DFT results

PBEsol predicts that Cu (space group Fm3̄m, No. 225) (-1.6% biaxial strain in the (001) plane) has a ρ0λ within the basal plane of 6.494 10⁻¹⁶ Ω m², a ρ × λ parallel to the c axis of 6.370 10⁻¹⁶ Ω m², a strain-induced change in total energy of 2.815 meV atom⁻¹ and a direction-averaged in-plane stress σip (positive for tension) of -2.781 GPa.
r2SCAN predicts that W₂TaC₃ (space group P6̄m2, No. 187) has a ρ0λ within the basal plane of 10.62 10⁻¹⁶ Ω m², a ρ × λ parallel to the c axis of 44.59 10⁻¹⁶ Ω m², a VRH Poisson's ratio of 0.232, a vL (polycrystal) of 6.742 km s⁻¹, an aggregate shear-wave velocity VS of 3.984 km s⁻¹ and a Debye temperature (elastic) of 595.6 K.
LDA predicts that AlB2-type MgB₂ has a ρ0λ within the basal plane of 8.158 10⁻¹⁶ Ω m² and a ρ × λ parallel to the c axis of 10.38 10⁻¹⁶ Ω m².
optB88-vdW gives gamma TiAl (+1.5% biaxial strain in the (001) plane) a ρ0λ within the basal plane of 8.265 10⁻¹⁶ Ω m², a ρ × λ parallel to the c axis of 11.04 10⁻¹⁶ Ω m² and a direction-averaged in-plane stress σip (positive for tension) of 2.320 GPa.
r2SCAN predicts that B2 CoAl (-1.5% biaxial strain in the (001) plane, other dimensions held) has a ρ0λ within the basal plane of 20.37 10⁻¹⁶ Ω m², a ρ × λ parallel to the c axis of 17.44 10⁻¹⁶ Ω m², a strain-induced change in total energy of 7.816 meV atom⁻¹ and a direction-averaged in-plane stress σip (positive for tension) of -7.571 GPa.
PBE gives bcc Ta (+2% biaxial strain in the (001) plane) a ρ0λ within the basal plane of 4.557 10⁻¹⁶ Ω m², a ρ × λ parallel to the c axis of 4.060 10⁻¹⁶ Ω m², a strain-induced change in total energy of 9.696 meV atom⁻¹ and a direction-averaged in-plane stress σip (positive for tension) of 4.074 GPa.
PBEsol gives blue gold (AuIn₂) (+1.6% biaxial strain in the (001) plane, other dimensions held) a ρ0λ within the basal plane of 11.52 10⁻¹⁶ Ω m², a ρ × λ parallel to the c axis of 11.80 10⁻¹⁶ Ω m², a strain-induced change in total energy of 4.853 meV atom⁻¹ and a direction-averaged in-plane stress σip (positive for tension) of 2.140 GPa.
r2SCAN predicts that ordered AgIn₀.₅Ga₀.₅ (space group P4/mmm, No. 123) (on the lattice of Ag2InSn) has a ρ0λ within the basal plane of 8.569 10⁻¹⁶ Ω m² and a ρ × λ parallel to the c axis of 10.07 10⁻¹⁶ Ω m².
r2SCAN gives tetragonal CsO₂ (space group I4/mmm, No. 139) a ρ0λ within the basal plane of 23.94 10⁻¹⁶ Ω m² and a ρ × λ parallel to the c axis of 8.230 10⁻¹⁶ Ω m².
PBEsol gives AuCd (space group P6₃/mmc, No. 194) a ρ0λ within the basal plane of 11.81 10⁻¹⁶ Ω m² and a ρ × λ parallel to the c axis of 11.70 10⁻¹⁶ Ω m².
optB88-vdW predicts that PtAg₂ (space group P3̄m1, No. 164) has a ρ0λ within the basal plane of 7.994 10⁻¹⁶ Ω m² and a ρ × λ parallel to the c axis of 15.50 10⁻¹⁶ Ω m².
r2SCAN predicts that TiMoC (space group I4₁md, No. 109) has a ρ0λ within the basal plane of 13.35 10⁻¹⁶ Ω m², a ρ × λ parallel to the c axis of 17.61 10⁻¹⁶ Ω m², a VRH Poisson's ratio of 0.338, a vL (polycrystal) of 6.713 km s⁻¹, an aggregate shear-wave velocity VS of 3.323 km s⁻¹ and a Debye temperature (elastic) of 473.4 K.
PBEsol predicts that 4H-Ag has a ρ0λ within the basal plane of 8.425 10⁻¹⁶ Ω m² and a ρ × λ parallel to the c axis of 8.766 10⁻¹⁶ Ω m².
PBEsol predicts that WMo3 (space group P4/mmm) has a ρ0λ within the basal plane of 6.626 10⁻¹⁶ Ω m² and a ρ × λ parallel to the c axis of 6.890 10⁻¹⁶ Ω m².
r2SCAN predicts that rock-salt TaC (+1.6% biaxial strain in the (001) plane, other dimensions held) has a ρ0λ within the basal plane of 7.169 10⁻¹⁶ Ω m², a ρ × λ parallel to the c axis of 7.096 10⁻¹⁶ Ω m², a strain-induced change in total energy of 14.42 meV atom⁻¹ and a direction-averaged in-plane stress σip (positive for tension) of 12.55 GPa.
PW91 predicts that Al (space group I4₁/amd, No. 141) has a ρ0λ within the basal plane of 5.158 10⁻¹⁶ Ω m² and a ρ × λ parallel to the c axis of 4.323 10⁻¹⁶ Ω m².
r2SCAN gives TiRuCN (space group P3m1) a ρ0λ within the basal plane of 9.363 10⁻¹⁶ Ω m² and a ρ × λ parallel to the c axis of 87.97 10⁻¹⁶ Ω m².
LDA predicts that W (space group Im3̄m, No. 229) (-1% biaxial strain in the (111) plane) has a ρ0λ within the basal plane of 7.150 10⁻¹⁶ Ω m², a ρ × λ parallel to the c axis of 7.202 10⁻¹⁶ Ω m², a strain-induced change in total energy of 5.259 meV atom⁻¹ and a direction-averaged in-plane stress σip (positive for tension) of -5.474 GPa.
PBEsol gives Rh3Pt (space group P-6m2) a ρ0λ within the basal plane of 4.442 10⁻¹⁶ Ω m² and a ρ × λ parallel to the c axis of 3.704 10⁻¹⁶ Ω m².
PBEsol gives LaCu₂ (space group P6/mmm, No. 191) (at 5 GPa) a ρ0λ within the basal plane of 9.280 10⁻¹⁶ Ω m² and a ρ × λ parallel to the c axis of 14.69 10⁻¹⁶ Ω m².
PBEsol predicts that rock-salt TiN (+2.4% uniaxial strain along [001]) has a ρ0λ within the basal plane of 5.906 10⁻¹⁶ Ω m², a ρ × λ parallel to the c axis of 6.092 10⁻¹⁶ Ω m², a strain-induced change in total energy of 9.769 meV atom⁻¹ and a uniaxial stress (tension positive) of 12.97 GPa.
PBEsol predicts that PtCu (space group P6₃/mmc, No. 194) has a ρ0λ within the basal plane of 7.404 10⁻¹⁶ Ω m² and a ρ × λ parallel to the c axis of 6.639 10⁻¹⁶ Ω m².
PBEsol gives L11 PtAg (space group R3̄m, No. 166) a ρ0λ within the basal plane of 7.402 10⁻¹⁶ Ω m² and a ρ × λ parallel to the c axis of 13.72 10⁻¹⁶ Ω m².
PBEsol predicts that ZrWN (space group P3m1, No. 156) (on the lattice of TiWN) has a ρ0λ within the basal plane of 11.60 10⁻¹⁶ Ω m² and a ρ × λ parallel to the c axis of 9.373 10⁻¹⁶ Ω m².